atomic H adsorbate on the Al termination of RuAl(100) after preadsorption of N(CH<sub>3</sub>)<sub>2</sub> to a surface density of 3.7 per nm², surface cell area 1.07 nm² by rev-vdW-DF2 (remark: the layer has a lower arrangement that the search missed) -> nearest surface Ru distance from adsorbate H 1.67 Å
Ru(MeCp)2 adsorbed on Ru(0001) precovered with 7.5 CO per nm², surface cell area 1.59 nm² by rev-vdW-DF2 -> nearest surface Ru distance from adsorbate H 2.01 Å, nearest surface Ru distance from adsorbate C 2.38 Å, longest intra-adsorbate Ru-C bond length 2.23 Å, longest intra-adsorbate C-C bond length 1.49 Å